First-principles data

## NdIrAs (I41md)
GGA-PBEsol results
net spin moment: 1.05 μB per atom

## Zr3TiSe2Te6 (P2/m)
r2SCAN+D3(BJ) results
remark: doubtful: the average over energy may be far from the value at the Fermi level itself, and can even change the other way
density of states N(E) averaged over approximately EF ± 0.4 eV: 0.295 states/eV per atom

## Sc2Si4O11 (P-1), ε_[100] = +0.8%, uniaxial
rev-vdW-DF2 results
calculated smallest direct gap: 4.125 eV

## Ba2SrIn3Ge3H3 (R3)
HSE results
mean atomic volume: 23.3 A^3/atom

## SrNiGa6 (P4/mmm)
GGA-PBEsol results
lowest zone-centre optic mode frequency (negative when imaginary): 65.04 cm-1

## Cs4TlBi3 (Pmm2)
r²SCAN results
density of states N(E) averaged over approximately EF ± 0.2 eV: 0.262 states/eV per atom

## Sc6AlGaO2 (Fmmm), ε_[010] = -0.5%, uniaxial
r2SCAN+SOC results
density of states N(E) averaged over approximately EF ± 0.2 eV: 0.523 states/eV per atom

## Co3Al3Si (R-3m)
r²SCAN results
density of states N(E) averaged over approximately EF ± 0.2 eV: 0.369 states/eV per atom
spin polarization ratio near the Fermi energy: 21.99 %
arithmetic mean of the Voigt and Reuss shear moduli: 103.6 GPa
polycrystalline Young's modulus (Hill): 259.0 GPa
elastic stiffness constant C11: 333.7 GPa
elastic stiffness constant C12: 112.3 GPa